Simulation summary

[Boltzmann equation in r2SCAN+U] NaNi₃O₆ (C2/m), temperature: 300: mean relative phonon linewidth at 300 K (r2SCAN+U) = 1.3 %, relative contribution of phonon coherences to the lattice thermal conductivity at 300 K (BTE, r2SCAN+U) = 2.42 %
[r2SCAN meta-GGA] Sr₂PbTiO₆ (P2₁/c): formation energy = -2.7 eV per atom
[r2SCAN+rVV10] Sn₈Te₃S₁₂Cl₈ (P1), spin-unpolarized: average volume per atom = 29 Å³ per atom
[r2SCAN meta-GGA] Ti₃Nb₂CN₄ (R3̄m): ω_log (r2SCAN) = 24.8 meV, intrinsic London penetration depth calculated with r²SCAN = 44 nm, ξ_0 (clean limit, r2SCAN) = 20 nm, relative spread of the superconducting gap Δ_k across the Fermi surface in r2SCAN = 31 %, r2SCAN product λ⟨ω²⟩ of EPC constant and mean square phonon frequency = 1259 meV²
[r2SCAN meta-GGA] LaCrS₃ (Pnma): highest magnetic moment on any atom = 2.72 μ_B, magnetic polarization J = 0.00 T, ferromagnetic stabilization energy relative to the lowest competing magnetic order = -4 meV per magnetic atom
[r2SCAN meta-GGA] Co₂Ni (Pnma): average volume per atom = 11 Å³ per atom
[r2SCAN+rVV10] Te₃Se (P3₁21): shear elastic modulus = 13 GPa, E = 34 GPa
[HSE06 hybrid DFT] MgTa₂S₄ (Pnnm): average volume per atom = 18 Å³ per atom
[r2SCAN meta-GGA] Li₂CN₂ (I4/mmm): electronic contribution to the dielectric constant = 2.62, lowest optical phonon frequency = 288 1/cm, highest Γ-point phonon frequency including LO–TO splitting = 2218 1/cm, reciprocal effective permittivity for polarons (1/ε∞ − 1/ε0) = 0.183
[r2SCAN meta-GGA] YMgGa (P6₃/mmc): ρ_calc = 4.48 g cm⁻³, decomposition energy (negative if stable) = 119 meV atom⁻¹, cohesive energy = 3.35 eV per atom, density of states at the Fermi level = 0.48 per eV per atom
[r2SCAN meta-GGA] SnNb2O5F (Pmm2): compression modulus = 142 GPa
[DFT (PBEsol)] Ti₂TaRe (Fm3̄m): compression modulus = 198 GPa